DFT results

formula & system & theory & C–C distance at the transition state (breaking bond) [angstrom] & absolute value of the transition-state imaginary frequency, frozen slab [cm^-1] & net Bader charge of the adsorbate at the transition state [e] & ZPE correction to E$_{a}$,fwd [eV] \\
\hline
splitting of CCHCHCHC(C)CC* into co-products CCHCHCHCC* and C2* on the (321) face of molybdenum & - & rev-vdW-DF2 & 1.95 & 365 & -3.61 & -0.05 \\
scission of surface-bound CF$_{3}$CO into surface-bound CF$_{3}$ and CO on Rh(111) predosed with I to 4.0 atoms/nm² & A = 1.01 nm² & rev-vdW-DF2 & 2.11 & 346 & -0.67 & -0.09 \\
splitting of CCCHCO* into CHCC* and CO* on the CoSi$_{2}$(111) surface with silicon as the outermost layer & - & rev-vdW-DF2 & 1.90 & 433 & -1.79 & -0.07 \\
CH$_{3}$C(C)CHC(C)CH$_{3}$(a) → CH$_{3}$C(C)CHCCH$_{3}$(a) + C(a) on the ruthenium (0001) surface & - & rev-vdW-DF2 & 2.29 & 102 & -1.15 & -0.09 \\
C$_{2}$H$_{4}$* dissociation to 2 CH$_{2}$* on the Al/Sc termination of Al$_{3}$Sc(111) & - & rev-vdW-DF2 & 2.28 & 332 & -1.99 & -0.13 \\
splitting of CCHCC(C)O* into co-products CCHC* and CCO* on the (211) face of iridium & - & rev-vdW-DF2 & 2.01 & 485 & -1.04 & -0.08 \\
the reaction CH3CO* → CH3* + CO* on Ni(111) & - & rev-vdW-DF2 & 1.86 & 436 & -0.44 & -0.07 \\
splitting of C$_{2}$H$_{5}$* into CH$_{3}$* and CH$_{2}$* on the Al$_{3}$Ta(110) surface with aluminum as the outermost layer & - & rev-vdW-DF2 & 2.33 & 440 & -1.30 & -0.12 \\